Simulation summary

TPSS run on Ti6O (space group P-31m, no. 162) finished: formation energy = -0.84 eV/atom
LDA+U run on La2Mn2O3Te2 (space group I4/mmm, no. 139), biaxial ε∥ = -0.8%, (100) plane finished: largest spin moment on one atom = 4.445 μB